{"formula": "zinc-blende gallium monoarsenide", "case": "Si_i diffusion, path: the lowest for long-range travel, charge 0", "xc": "DFT (PBEsol)", "remark": "a rival form or path lies close; the same calculation in r2SCAN missed its lab check", "activation volume for migration (positive when the barrier increases with pressure) [Å3]": -2.1, "strain derivative of the migration barrier for biaxial strain in the (001) plane (tensile positive), minimum over orientations [meV/%]": -15, "maximum ∂E_m/∂ε_biax over orientations, (001) plane, tensile strain positive [meV/%]": 60, "(∂E_m/∂ε)_min over orientations, uniaxial stress along [110], tension positive [meV/%]": -15, "max. dE_m/dε over orientations (uniaxial stress ∥ [110], tensile ε > 0) [meV/%]": 33}